DFT results

I2SeTh2 [R-3m, #166] / r²SCAN+D4 / volume per atom: 34.2 Å³ per atom
Pd3Te4 [C2/m, #12] / r²SCAN+rVV10 / volume per atom: 23.2 Å³ per atom
ScTe5 [P21/c, #14] / DFT (r2SCAN) / volume per atom: 38.6 Å³ per atom
AuBa2In5 [Amm2, #38] / DFT (r2SCAN) / volume per atom: 30.1 Å³ per atom
Bi4Hf5 [P63/mcm, #193] / r²SCAN+rVV10 / volume per atom: 23.1 Å³ per atom
lithium metavanadate [P21/c, #14] / DFT (r2SCAN) / volume per atom: 11.7 Å³ per atom
O5Rb4Te [I4, #79] / DFT (r2SCAN) / volume per atom: 20.4 Å³ per atom
CuSi2Zr2 [C2/m, #12] / DFT (r2SCAN) / volume per atom: 16.3 Å³ per atom